Relaxed structures from a DFT study of the reaction O-H* + GeI4 → O-GeI3* + HI (first ligand exchange) on hydroxylated monoclinic HfO2(-111), with 2.3 terminal OH and 2.3 bridging OH per nm²

They can include metastable forms, forms that only their symmetry keeps from distorting, and reference structures, such as a clean host or a free molecule. Many lattices were held, and may come from another functional. Learned potentials proposed many of the starting structures, and made any amorphous part.

A slab (1 Ge, 12 H, 36 Hf, 4 I and 78 O atoms), relaxed in r2SCAN+rVV10 with the first 45 atoms held:
131
Lattice="11.8704 0 0 -4.9449 11.0328 0 0 0 27.5" pbc="T T F"
H 5.751 0.775 6.004
H 0.148 4.439 6
H 6.411 8.122 6.001
O 6.536 0.742 6.556
O 0.933 4.409 6.553
O 7.196 8.091 6.554
H 7.313 2.317 6.789
H 1.708 5.995 6.787
H -3.897 9.674 6.787
O 7.827 3.063 7.194
O 2.221 6.74 7.193
O -3.384 10.418 7.194
O 10.59 0.437 7.717
O 4.985 4.115 7.717
O -0.62 7.793 7.717
O 4.18 0.523 7.891
O -1.425 4.201 7.891
O 4.84 7.878 7.891
O 1.743 1.992 8.309
Hf 9.5 2.307 8.263
O 8.008 5.67 8.308
Hf 3.895 5.984 8.263
O 2.403 9.348 8.307
Hf -1.71 9.662 8.263
Hf 6.26 0.164 8.485
O 8.253 0.694 8.528
Hf 3.756 2.563 8.468
Hf 0.655 3.841 8.484
O 2.648 4.372 8.528
Hf -1.849 6.241 8.467
Hf 6.92 7.519 8.484
O -2.957 8.05 8.527
Hf 4.416 9.918 8.467
Hf 0.508 0.409 8.787
Hf 6.774 4.087 8.787
Hf 1.168 7.764 8.787
O 5.817 2.115 9.188
O 0.213 5.793 9.187
O 6.478 9.47 9.187
O -0.555 2.245 9.378
O 5.71 5.923 9.378
O 0.105 9.6 9.378
O 8.502 3.201 9.728
O 2.897 6.879 9.728
O -2.708 10.556 9.728
O 3.705 2.767 10.432
O -1.91 6.448 10.432
O 4.366 10.129 10.441
O 6.616 0.149 10.798
O 1.007 3.828 10.772
O 7.272 7.522 10.797
O 0.208 0.293 10.944
O 6.472 3.976 10.938
O 0.859 7.657 10.939
Hf 5.5 1.979 11.294
Hf -0.114 5.653 11.286
Hf 6.137 9.344 11.305
Hf -0.269 2.28 11.534
Hf 5.995 5.962 11.542
O 4.224 0.415 11.597
O -1.387 4.089 11.591
O 4.881 7.766 11.604
Hf 0.385 9.64 11.572
O 9.63 1.674 11.69
Hf 8.512 3.488 11.75
O 4.025 5.362 11.675
O -1.599 9.038 11.681
Hf -2.684 10.862 11.746
Hf 2.899 7.172 11.75
Hf 8.369 0.109 12.009
Hf 2.757 3.802 11.97
Hf -2.85 7.463 11.981
O 1.774 1.803 12.333
O 8.028 5.471 12.342
O 2.418 9.153 12.346
O 7.239 1.946 12.512
O 1.623 5.626 12.485
O -3.973 9.318 12.543
O 4.551 3.003 12.837
O -1.072 6.671 12.836
O 5.203 10.307 12.887
O -0.267 2.581 13.549
O 6.004 6.256 13.58
O 0.341 9.89 13.608
O 8.802 3.541 13.909
O 3.192 7.169 13.895
O -2.37 10.9 13.923
O 2.43 3.683 14.056
O -3.204 7.333 14.085
O 3.088 11.015 14.095
Hf 1.474 1.713 14.474
Hf 7.743 5.351 14.489
Hf 2.106 9.028 14.478
O -0.015 5.072 14.732
Hf -3.615 9.337 14.69
O 5.587 1.397 14.781
Hf 7.594 1.926 14.804
Hf 4.491 3.229 14.8
Hf 1.978 5.605 14.798
Hf -1.117 6.877 14.799
O 0.24 0.121 14.891
O 6.321 8.751 14.919
Hf 5.145 10.572 14.89
Hf -1.259 3.472 15.025
O 6.509 3.771 14.969
Hf 4.988 7.147 15.041
O 0.89 7.439 14.993
Hf -0.596 10.863 15.155
O 9.67 1.589 15.36
O 4.059 5.261 15.405
O -1.61 8.87 15.387
O 3.247 1.715 15.526
O 3.905 8.958 15.491
O -2.352 5.341 15.574
O 0.419 2.709 16.059
O 6.655 6.306 16.114
O 1.172 10.058 16.051
H 0.937 3.447 16.488
H 1.676 10.793 16.492
O 7.352 1.33 16.729
O 1.697 4.982 16.714
H 7.133 6.84 16.759
O -3.531 9.457 16.948
H -2.582 9.192 16.965
H 8.14 1.289 17.282
H 2.472 4.938 17.282
I 5.436 10.175 18.044
I -1.011 10.853 18.281
Ge -3.797 10.432 18.537
I 0.878 1.807 19.404
I -3.618 8.713 20.382

A slab (1 Ge, 11 H, 36 Hf, 3 I and 78 O atoms), relaxed in r2SCAN+rVV10 with the first 45 atoms held:
129
Lattice="11.8704 0 0 -4.9449 11.0328 0 0 0 27.5" pbc="T T F"
H 5.751 0.775 6.004
H 0.148 4.439 6
H 6.411 8.122 6.001
O 6.536 0.742 6.556
O 0.933 4.409 6.553
O 7.196 8.091 6.554
H 7.313 2.317 6.789
H 1.708 5.995 6.787
H -3.897 9.674 6.787
O 7.827 3.063 7.194
O 2.221 6.74 7.193
O -3.384 10.418 7.194
O 10.59 0.437 7.717
O 4.985 4.115 7.717
O -0.62 7.793 7.717
O 4.18 0.523 7.891
O -1.425 4.201 7.891
O 4.84 7.878 7.891
O 1.743 1.992 8.309
Hf 9.5 2.307 8.263
O 8.008 5.67 8.308
Hf 3.895 5.984 8.263
O 2.403 9.348 8.307
Hf -1.71 9.662 8.263
Hf 6.26 0.164 8.485
O 8.253 0.694 8.528
Hf 3.756 2.563 8.468
Hf 0.655 3.841 8.484
O 2.648 4.372 8.528
Hf -1.849 6.241 8.467
Hf 6.92 7.519 8.484
O -2.957 8.05 8.527
Hf 4.416 9.918 8.467
Hf 0.508 0.409 8.787
Hf 6.774 4.087 8.787
Hf 1.168 7.764 8.787
O 5.817 2.115 9.188
O 0.213 5.793 9.187
O 6.478 9.47 9.187
O -0.555 2.245 9.378
O 5.71 5.923 9.378
O 0.105 9.6 9.378
O 8.502 3.201 9.728
O 2.897 6.879 9.728
O -2.708 10.556 9.728
O 3.7 2.765 10.433
O -1.907 6.444 10.433
O 4.361 10.122 10.44
O 6.615 0.149 10.788
O 1.004 3.828 10.78
O 7.271 7.513 10.79
O 0.207 0.295 10.94
O 6.471 3.973 10.937
O 0.864 7.657 10.938
Hf 5.495 1.978 11.292
Hf -0.114 5.655 11.292
Hf 6.144 9.34 11.302
Hf -0.27 2.277 11.541
Hf 5.996 5.956 11.54
O 4.224 0.414 11.604
O -1.381 4.089 11.616
O 4.885 7.77 11.622
Hf 0.391 9.637 11.556
O 9.623 1.68 11.674
O 4.018 5.364 11.671
O -1.589 9.039 11.684
Hf -2.692 10.857 11.748
Hf 8.511 3.489 11.751
Hf 2.902 7.176 11.751
Hf 8.362 0.114 12
Hf 2.754 3.799 11.977
Hf -2.849 7.465 11.981
O 1.767 1.801 12.344
O 8.033 5.47 12.343
O 2.424 9.153 12.356
O 7.236 1.944 12.51
O 1.629 5.631 12.494
O -3.969 9.308 12.521
O 4.55 3.01 12.834
O -1.064 6.679 12.839
O 5.212 10.365 12.863
O -0.283 2.528 13.571
O 5.984 6.2 13.571
O 0.382 9.916 13.586
O 8.795 3.525 13.914
O 3.187 7.2 13.912
O -2.405 10.897 13.915
O 2.419 3.669 14.064
O -3.201 7.316 14.08
O 3.088 11.009 14.097
Hf 1.466 1.693 14.497
Hf 7.732 5.348 14.498
Hf 2.117 9.04 14.508
O -0.015 5.066 14.726
O 6.255 8.743 14.735
Hf -3.608 9.287 14.732
O 5.588 1.394 14.76
Hf 7.583 1.925 14.804
Hf 4.49 3.223 14.796
Hf 1.976 5.607 14.793
Hf -1.121 6.884 14.805
Hf 5.152 10.562 14.847
O 0.262 0.08 15.004
Hf -1.265 3.469 15.031
O 6.506 3.768 15.001
Hf 4.994 7.147 15.02
O 0.893 7.447 14.996
Hf -0.612 10.832 15.078
O -1.555 8.909 15.314
O 9.656 1.579 15.395
O 4.05 5.251 15.395
O 3.258 1.699 15.535
O -2.349 5.331 15.567
O 3.917 9 15.562
O 0.415 2.714 16.086
O 6.663 6.365 16.092
O 1.088 10.062 16.096
H 0.932 3.466 16.49
H 7.194 7.079 16.51
H 1.603 10.808 16.508
O 7.306 1.333 16.737
O 1.691 5.003 16.717
O -3.848 8.677 16.716
H 8.104 1.304 17.274
H 2.478 4.97 17.269
Ge -3.843 9.457 18.236
I 5.903 10.858 18.337
I -1.764 10.916 18.41
I 8.021 7.761 20.075

A slab (1 Ge, 11 H, 36 Hf, 3 I and 78 O atoms), relaxed in r2SCAN+rVV10 with the first 45 atoms held:
129
Lattice="11.8704 0 0 -4.9449 11.0328 0 0 0 27.5" pbc="T T F"
H 5.751 0.775 6.004
H 0.148 4.439 6
H 6.411 8.122 6.001
O 6.536 0.742 6.556
O 0.933 4.409 6.553
O 7.196 8.091 6.554
H 7.313 2.317 6.789
H 1.708 5.995 6.787
H -3.897 9.674 6.787
O 7.827 3.063 7.194
O 2.221 6.74 7.193
O -3.384 10.418 7.194
O 10.59 0.437 7.717
O 4.985 4.115 7.717
O -0.62 7.793 7.717
O 4.18 0.523 7.891
O -1.425 4.201 7.891
O 4.84 7.878 7.891
O 1.743 1.992 8.309
Hf 9.5 2.307 8.263
O 8.008 5.67 8.308
Hf 3.895 5.984 8.263
O 2.403 9.348 8.307
Hf -1.71 9.662 8.263
Hf 6.26 0.164 8.485
O 8.253 0.694 8.528
Hf 3.756 2.563 8.468
Hf 0.655 3.841 8.484
O 2.648 4.372 8.528
Hf -1.849 6.241 8.467
Hf 6.92 7.519 8.484
O -2.957 8.05 8.527
Hf 4.416 9.918 8.467
Hf 0.508 0.409 8.787
Hf 6.774 4.087 8.787
Hf 1.168 7.764 8.787
O 5.817 2.115 9.188
O 0.213 5.793 9.187
O 6.478 9.47 9.187
O -0.555 2.245 9.378
O 5.71 5.923 9.378
O 0.105 9.6 9.378
O 8.502 3.201 9.728
O 2.897 6.879 9.728
O -2.708 10.556 9.728
O 3.703 2.779 10.438
O -1.904 6.458 10.438
O 4.361 10.12 10.43
O 6.61 0.153 10.78
O 1.012 3.832 10.788
O 7.273 7.5 10.784
O 0.206 0.299 10.939
O 6.473 3.982 10.941
O 0.863 7.652 10.937
Hf 5.485 1.983 11.298
Hf -0.116 5.66 11.294
Hf 6.159 9.329 11.289
Hf -0.262 2.282 11.54
Hf 0.389 9.637 11.537
O 4.22 0.414 11.605
O -1.382 4.092 11.595
Hf 5.996 5.963 11.556
O 4.883 7.766 11.607
O 9.63 1.68 11.684
Hf 8.515 3.493 11.742
O 4.025 5.363 11.7
Hf 2.905 7.173 11.749
O -1.584 9.038 11.683
Hf -2.704 10.844 11.758
Hf 8.36 0.115 11.97
Hf 2.759 3.794 11.996
Hf -2.854 7.484 12
O 8.038 5.477 12.348
O 2.421 9.15 12.341
O 1.775 1.795 12.351
O 7.237 1.953 12.496
O 1.633 5.631 12.511
O -3.978 9.299 12.494
O 5.198 10.329 12.837
O 4.546 2.993 12.859
O -1.068 6.677 12.851
O -0.262 2.575 13.562
O 6.021 6.278 13.598
O 0.384 9.92 13.565
O 8.818 3.533 13.898
O 3.207 7.218 13.919
O -2.405 10.873 13.926
O 2.431 3.659 14.093
O -3.185 7.341 14.119
O 3.082 11.027 14.053
Hf 1.473 1.688 14.499
Hf 7.764 5.348 14.468
Hf 2.113 9.053 14.49
O 5.598 1.397 14.771
Hf 7.595 1.925 14.771
Hf 4.492 3.211 14.839
O -0.005 5.077 14.761
Hf 1.988 5.61 14.802
Hf -1.111 6.889 14.817
Hf 5.154 10.583 14.792
O 0.219 0.123 14.896
O 6.526 3.765 14.945
O 6.269 8.75 14.855
Hf -3.612 9.307 14.866
Hf -1.249 3.471 15.034
Hf 4.968 7.183 15.046
O 0.909 7.452 14.986
Hf -0.603 10.825 15.041
O 9.669 1.576 15.381
O 4.064 5.264 15.372
O -1.515 8.901 15.386
O 3.897 9.06 15.523
O 3.259 1.651 15.573
O -2.346 5.318 15.572
O 0.421 2.709 16.094
O 6.666 6.246 16.126
O 1.08 10.067 16.094
H 0.942 3.457 16.494
H 1.613 10.82 16.476
O 7.361 1.281 16.699
O 1.721 5.011 16.729
O -3.778 9.25 16.842
H 8.182 1.224 17.197
H 2.515 4.963 17.273
H -2.991 9.076 17.364
Ge 6.4 5.838 17.799
I 5.318 3.57 18.179
I 4.657 7.566 18.407
I 8.516 5.997 19.108

A slab (1 Ge, 11 H, 36 Hf, 3 I and 78 O atoms), relaxed in r2SCAN+rVV10 with the first 45 atoms held:
129
Lattice="11.8704 0 0 -4.9449 11.0328 0 0 0 27.5" pbc="T T F"
H 5.751 0.775 6.004
H 0.148 4.439 6
H 6.411 8.122 6.001
O 6.536 0.742 6.556
O 0.933 4.409 6.553
O 7.196 8.091 6.554
H 7.313 2.317 6.789
H 1.708 5.995 6.787
H -3.897 9.674 6.787
O 7.827 3.063 7.194
O 2.221 6.74 7.193
O -3.384 10.418 7.194
O 10.59 0.437 7.717
O 4.985 4.115 7.717
O -0.62 7.793 7.717
O 4.18 0.523 7.891
O -1.425 4.201 7.891
O 4.84 7.878 7.891
O 1.743 1.992 8.309
Hf 9.5 2.307 8.263
O 8.008 5.67 8.308
Hf 3.895 5.984 8.263
O 2.403 9.348 8.307
Hf -1.71 9.662 8.263
Hf 6.26 0.164 8.485
O 8.253 0.694 8.528
Hf 3.756 2.563 8.468
Hf 0.655 3.841 8.484
O 2.648 4.372 8.528
Hf -1.849 6.241 8.467
Hf 6.92 7.519 8.484
O -2.957 8.05 8.527
Hf 4.416 9.918 8.467
Hf 0.508 0.409 8.787
Hf 6.774 4.087 8.787
Hf 1.168 7.764 8.787
O 5.817 2.116 9.188
O 0.213 5.793 9.187
O 6.478 9.47 9.187
O -0.556 2.245 9.378
O 5.71 5.923 9.378
O 0.104 9.6 9.378
O 8.502 3.201 9.728
O 2.897 6.879 9.728
O -2.708 10.556 9.728
O 3.7 2.765 10.433
O -1.907 6.444 10.433
O 4.361 10.122 10.44
O 6.615 0.149 10.788
O 1.004 3.828 10.779
O 7.271 7.513 10.789
O 0.207 0.294 10.939
O 6.471 3.973 10.936
O 0.864 7.657 10.938
Hf 5.495 1.978 11.292
Hf -0.114 5.655 11.292
Hf 6.144 9.34 11.303
Hf -0.271 2.277 11.541
Hf 5.995 5.956 11.54
O 4.223 0.414 11.604
O -1.382 4.089 11.614
O 4.884 7.77 11.622
Hf 0.391 9.637 11.555
O 9.623 1.679 11.673
O 4.018 5.364 11.671
O -1.589 9.039 11.683
Hf -2.693 10.857 11.747
Hf 8.51 3.489 11.751
Hf 2.902 7.175 11.751
Hf 8.363 0.113 12
Hf 2.754 3.799 11.976
Hf -2.849 7.465 11.981
O 1.766 1.801 12.344
O 8.032 5.47 12.343
O 2.424 9.153 12.356
O 7.236 1.944 12.51
O 1.628 5.631 12.494
O -3.969 9.308 12.521
O 4.55 3.01 12.833
O -1.065 6.679 12.84
O 5.212 10.364 12.864
O -0.283 2.529 13.571
O 5.984 6.202 13.57
O 0.382 9.917 13.585
O 8.795 3.526 13.913
O 3.187 7.199 13.912
O -2.406 10.897 13.915
O 2.419 3.669 14.064
O -3.201 7.317 14.08
O 3.088 11.009 14.097
Hf 1.465 1.694 14.497
Hf 7.732 5.349 14.497
Hf 2.116 9.04 14.508
O -0.016 5.066 14.726
O 6.256 8.743 14.74
Hf -3.607 9.287 14.733
O 5.589 1.395 14.755
Hf 7.584 1.925 14.802
Hf 4.491 3.223 14.794
Hf 1.977 5.606 14.792
Hf -1.121 6.884 14.805
Hf 5.151 10.562 14.849
O 0.262 0.08 15.004
Hf -1.265 3.469 15.031
O 6.506 3.768 14.999
Hf 4.994 7.147 15.021
O 0.893 7.446 14.996
Hf -0.611 10.833 15.075
O -1.554 8.91 15.313
O 9.656 1.579 15.393
O 4.049 5.251 15.395
O 3.259 1.7 15.533
O -2.349 5.331 15.567
O 3.915 8.998 15.56
O 0.414 2.714 16.086
O 6.663 6.363 16.093
O 1.085 10.063 16.097
H 0.931 3.468 16.488
H 7.194 7.076 16.51
H 1.601 10.809 16.507
O 7.304 1.333 16.736
O 1.69 4.997 16.716
O -3.84 8.672 16.718
H 8.101 1.304 17.273
H 2.477 4.956 17.267
Ge -3.858 9.456 18.235
I 5.854 10.81 18.317
I -1.816 10.962 18.414
I 8.019 7.766 20.08

A slab (1 Ge, 11 H, 36 Hf, 3 I and 78 O atoms), relaxed in r2SCAN+rVV10 with the first 45 atoms held:
129
Lattice="11.8704 0 0 -4.9449 11.0328 0 0 0 27.5" pbc="T T F"
H 5.751 0.775 6.004
H 0.148 4.439 6
H 6.411 8.122 6.001
O 6.536 0.742 6.556
O 0.933 4.409 6.553
O 7.196 8.091 6.554
H 7.313 2.317 6.789
H 1.708 5.995 6.787
H -3.897 9.674 6.787
O 7.827 3.063 7.194
O 2.221 6.74 7.193
O -3.384 10.418 7.194
O 10.59 0.437 7.717
O 4.985 4.115 7.717
O -0.62 7.793 7.717
O 4.18 0.523 7.891
O -1.425 4.201 7.891
O 4.84 7.878 7.891
O 1.743 1.992 8.309
Hf 9.5 2.307 8.263
O 8.008 5.67 8.308
Hf 3.895 5.984 8.263
O 2.403 9.348 8.307
Hf -1.71 9.662 8.263
Hf 6.26 0.164 8.485
O 8.253 0.694 8.528
Hf 3.756 2.563 8.468
Hf 0.655 3.841 8.484
O 2.648 4.372 8.528
Hf -1.849 6.241 8.467
Hf 6.92 7.519 8.484
O -2.957 8.05 8.527
Hf 4.416 9.918 8.467
Hf 0.508 0.409 8.787
Hf 6.774 4.087 8.787
Hf 1.168 7.764 8.787
O 5.817 2.116 9.188
O 0.213 5.793 9.187
O 6.478 9.47 9.187
O -0.555 2.245 9.378
O 5.71 5.923 9.378
O 0.105 9.6 9.378
O 8.502 3.201 9.729
O 2.897 6.879 9.728
O -2.708 10.556 9.728
O 3.697 2.767 10.432
O -1.908 6.447 10.436
O 4.366 10.122 10.437
O 6.611 0.147 10.782
O 1.002 3.83 10.782
O 7.278 7.513 10.794
O 0.209 0.293 10.942
O 6.47 3.976 10.936
O 0.864 7.658 10.94
Hf 5.491 1.978 11.289
Hf -0.12 5.66 11.299
Hf 6.154 9.335 11.296
Hf -0.269 2.278 11.539
Hf 5.996 5.959 11.539
O 4.22 0.415 11.603
O -1.383 4.086 11.617
O 4.886 7.772 11.609
Hf 0.388 9.638 11.558
O 9.625 1.676 11.672
O 4.019 5.366 11.672
Hf 2.904 7.178 11.749
O -1.59 9.039 11.69
Hf 8.509 3.486 11.751
Hf -2.694 10.854 11.753
Hf 8.358 0.115 11.986
Hf 2.752 3.802 11.974
Hf -2.842 7.463 12
O 1.767 1.801 12.346
O 8.03 5.467 12.35
O 2.427 9.157 12.348
O 7.23 1.941 12.499
O 1.629 5.635 12.496
O -3.97 9.306 12.539
O 4.548 3.013 12.83
O -1.068 6.667 12.853
O 5.216 10.352 12.854
O -0.284 2.526 13.572
O 5.983 6.223 13.569
O 0.385 9.927 13.585
O 8.791 3.498 13.905
O 3.204 7.207 13.908
O -2.407 10.905 13.928
O 2.416 3.68 14.062
O -3.194 7.321 14.1
O 3.095 11.018 14.082
Hf 1.465 1.697 14.499
Hf 7.727 5.343 14.492
Hf 2.122 9.048 14.496
O 5.589 1.404 14.758
Hf 7.584 1.92 14.805
Hf 4.491 3.236 14.789
O -0.014 5.066 14.754
Hf 1.976 5.618 14.784
Hf -1.12 6.877 14.842
O 6.275 8.749 14.798
Hf -3.602 9.29 14.767
Hf 5.159 10.567 14.818
O 0.9 7.453 14.944
O 0.258 0.087 15.026
Hf -1.272 3.461 15.03
O 6.504 3.77 14.995
Hf 4.997 7.15 15.03
Hf -0.606 10.851 15.084
O -1.551 8.925 15.323
O 9.666 1.564 15.412
O 4.045 5.259 15.402
O 3.259 1.727 15.527
O -2.368 5.292 15.537
O 3.926 9.016 15.559
O 0.416 2.721 16.093
O 6.663 6.355 16.096
O 1.107 10.056 16.08
H 0.926 3.473 16.492
H 7.185 7.08 16.508
H 1.612 10.794 16.514
O 7.308 1.34 16.737
O 1.689 5.068 16.737
O -3.799 8.642 16.77
H 8.101 1.311 17.282
H 2.496 5.023 17.26
I -0.789 6.976 18.057
Ge -2.7 8.674 18.099
I -1.625 10.986 18.229
I 7.824 8.295 20.186

A slab (1 Ge, 11 H, 36 Hf, 3 I and 78 O atoms), relaxed in r2SCAN+rVV10 with the first 45 atoms held:
129
Lattice="11.8704 0 0 -4.9449 11.0328 0 0 0 27.5" pbc="T T F"
H 5.751 0.775 6.004
H 0.148 4.439 6
H 6.411 8.122 6.001
O 6.536 0.742 6.556
O 0.933 4.409 6.553
O 7.196 8.091 6.554
H 7.313 2.317 6.789
H 1.708 5.995 6.787
H -3.897 9.674 6.787
O 7.827 3.063 7.194
O 2.221 6.74 7.193
O -3.384 10.418 7.194
O 10.59 0.437 7.717
O 4.985 4.115 7.717
O -0.62 7.793 7.717
O 4.18 0.523 7.891
O -1.425 4.201 7.891
O 4.84 7.878 7.891
O 1.743 1.992 8.309
Hf 9.5 2.307 8.263
O 8.008 5.67 8.308
Hf 3.895 5.984 8.263
O 2.403 9.348 8.307
Hf -1.71 9.662 8.263
Hf 6.26 0.164 8.485
O 8.253 0.694 8.528
Hf 3.756 2.563 8.468
Hf 0.655 3.841 8.484
O 2.648 4.372 8.528
Hf -1.849 6.241 8.467
Hf 6.92 7.519 8.484
O -2.957 8.05 8.527
Hf 4.416 9.918 8.467
Hf 0.508 0.409 8.787
Hf 6.774 4.087 8.787
Hf 1.168 7.764 8.787
O 5.817 2.116 9.188
O 0.213 5.793 9.187
O 6.478 9.47 9.187
O -0.556 2.245 9.378
O 5.71 5.923 9.378
O 0.104 9.6 9.378
O 8.502 3.201 9.728
O 2.897 6.879 9.728
O -2.708 10.556 9.728
O 3.7 2.765 10.433
O -1.907 6.444 10.434
O 4.362 10.123 10.44
O 6.615 0.149 10.788
O 1.004 3.828 10.779
O 7.271 7.514 10.789
O 0.207 0.295 10.94
O 6.471 3.973 10.936
O 0.864 7.657 10.938
Hf 5.495 1.978 11.292
Hf -0.114 5.655 11.292
Hf 6.144 9.34 11.303
Hf -0.271 2.277 11.541
Hf 5.996 5.956 11.54
O 4.223 0.414 11.603
O -1.382 4.089 11.614
O 4.884 7.77 11.621
Hf 0.391 9.637 11.555
O 9.623 1.68 11.674
O 4.018 5.364 11.671
O -1.589 9.039 11.683
Hf -2.693 10.857 11.747
Hf 8.511 3.489 11.751
Hf 2.902 7.175 11.751
Hf 8.363 0.113 12
Hf 2.753 3.799 11.976
Hf -2.849 7.465 11.981
O 1.766 1.801 12.343
O 8.033 5.47 12.343
O 2.424 9.153 12.357
O 7.236 1.944 12.51
O 1.628 5.63 12.494
O -3.969 9.308 12.521
O 4.55 3.01 12.833
O -1.065 6.678 12.841
O 5.212 10.365 12.864
O -0.283 2.529 13.571
O 5.983 6.201 13.57
O 0.382 9.918 13.585
O 8.795 3.526 13.913
O 3.186 7.199 13.911
O -2.407 10.898 13.914
O 2.42 3.668 14.063
O -3.201 7.317 14.08
O 3.087 11.009 14.097
Hf 1.466 1.694 14.497
Hf 7.731 5.349 14.496
Hf 2.115 9.04 14.508
O -0.016 5.067 14.728
O 6.254 8.743 14.737
Hf -3.609 9.287 14.733
O 5.588 1.395 14.753
Hf 7.583 1.926 14.801
Hf 4.491 3.223 14.794
Hf 1.976 5.606 14.792
Hf -1.122 6.884 14.806
Hf 5.15 10.562 14.85
O 0.262 0.08 15.003
Hf -1.265 3.469 15.031
O 6.505 3.769 14.999
Hf 4.993 7.147 15.02
O 0.892 7.446 14.997
Hf -0.612 10.833 15.074
O -1.556 8.912 15.315
O 9.655 1.58 15.391
O 4.049 5.251 15.394
O 3.259 1.699 15.534
O -2.35 5.33 15.566
O 3.913 8.997 15.559
O 0.414 2.713 16.086
O 6.662 6.363 16.092
O 1.083 10.063 16.098
H 0.931 3.467 16.489
H 7.194 7.077 16.507
H 1.599 10.81 16.508
O 7.304 1.334 16.734
O 1.694 4.995 16.715
O -3.844 8.667 16.716
H 8.099 1.309 17.274
H 2.484 4.953 17.262
Ge -3.886 9.45 18.233
I 5.815 10.79 18.301
I -1.858 10.969 18.424
I 7.982 7.762 20.08

A slab (1 Ge, 12 H, 36 Hf, 4 I and 78 O atoms), relaxed in r2SCAN+rVV10 with the first 45 atoms held:
131
Lattice="11.8704 0 0 -4.9449 11.0328 0 0 0 27.5" pbc="T T F"
H 5.751 0.775 6.004
H 0.148 4.439 6
H 6.411 8.122 6.001
O 6.536 0.742 6.556
O 0.933 4.409 6.553
O 7.196 8.091 6.554
H 7.313 2.317 6.789
H 1.708 5.995 6.787
H -3.897 9.674 6.787
O 7.827 3.063 7.194
O 2.221 6.74 7.193
O -3.384 10.418 7.194
O 10.59 0.437 7.717
O 4.985 4.115 7.717
O -0.62 7.793 7.717
O 4.18 0.523 7.891
O -1.425 4.201 7.891
O 4.84 7.878 7.891
O 1.743 1.992 8.309
Hf 9.5 2.307 8.263
O 8.008 5.67 8.308
Hf 3.895 5.984 8.263
O 2.403 9.348 8.307
Hf -1.71 9.662 8.263
Hf 6.26 0.164 8.485
O 8.253 0.694 8.528
Hf 3.756 2.563 8.468
Hf 0.655 3.841 8.484
O 2.648 4.372 8.528
Hf -1.849 6.241 8.467
Hf 6.92 7.519 8.484
O -2.957 8.05 8.527
Hf 4.416 9.918 8.467
Hf 0.508 0.409 8.787
Hf 6.774 4.087 8.787
Hf 1.168 7.764 8.787
O 5.817 2.116 9.188
O 0.213 5.793 9.187
O 6.478 9.47 9.187
O -0.556 2.245 9.378
O 5.71 5.923 9.378
O 0.104 9.6 9.378
O 8.502 3.201 9.728
O 2.897 6.879 9.728
O -2.708 10.556 9.728
O 3.7 2.767 10.431
O -1.905 6.452 10.438
O 4.365 10.125 10.439
O 6.615 0.149 10.783
O 1.002 3.831 10.782
O 7.277 7.515 10.794
O 0.208 0.294 10.941
O 6.471 3.975 10.937
O 0.864 7.656 10.94
Hf 5.495 1.977 11.29
Hf -0.122 5.662 11.303
Hf 6.149 9.339 11.302
Hf -0.27 2.28 11.54
Hf 5.997 5.96 11.537
O 4.221 0.415 11.597
O -1.384 4.089 11.61
O 4.884 7.772 11.607
Hf 0.391 9.638 11.551
O 9.625 1.679 11.675
O 4.018 5.365 11.672
Hf 2.904 7.178 11.748
O -1.587 9.038 11.69
Hf -2.693 10.855 11.748
Hf 8.509 3.489 11.75
Hf 8.365 0.114 11.995
Hf 2.754 3.799 11.972
Hf -2.84 7.461 12
O 1.767 1.801 12.341
O 8.032 5.472 12.345
O 2.425 9.157 12.35
O 7.233 1.942 12.504
O 1.629 5.631 12.499
O -3.968 9.306 12.531
O 4.547 3.008 12.831
O -1.072 6.662 12.868
O 5.211 10.357 12.864
O -0.277 2.545 13.57
O 5.985 6.22 13.565
O 0.385 9.933 13.577
O 8.79 3.515 13.901
O 3.203 7.205 13.899
O -2.407 10.904 13.912
O 2.42 3.669 14.064
O -3.201 7.322 14.106
O 3.091 11.014 14.094
Hf 1.468 1.697 14.493
Hf 7.726 5.346 14.489
Hf 2.12 9.047 14.497
Hf -3.607 9.295 14.742
O 5.588 1.399 14.751
Hf 7.583 1.928 14.796
Hf 4.49 3.222 14.792
O -0.008 5.072 14.771
Hf 1.984 5.617 14.765
O 6.258 8.752 14.758
Hf 5.149 10.567 14.849
Hf -1.125 6.886 14.865
O 0.903 7.455 14.937
O 0.26 0.09 14.999
Hf -1.271 3.474 15.03
O 6.501 3.77 14.993
Hf 4.996 7.153 15.021
Hf -0.609 10.837 15.064
O -1.56 8.93 15.322
O 9.655 1.587 15.39
O 4.052 5.254 15.385
O 3.258 1.698 15.54
O -2.373 5.301 15.543
O 3.912 9 15.558
O 0.415 2.713 16.092
O 6.661 6.363 16.097
O 1.081 10.062 16.092
H 0.932 3.451 16.502
H 7.191 7.071 16.518
H 1.597 10.806 16.505
O 7.296 1.344 16.732
O 1.736 5.069 16.73
O -3.848 8.714 16.749
H 2.56 5.027 17.227
H 8.082 1.334 17.286
I -0.351 6.617 18.063
Ge -3.962 9.536 18.241
I 5.764 10.906 18.243
I -1.912 11.001 18.519
H -1.648 7.378 18.698
I 7.755 7.881 20.131
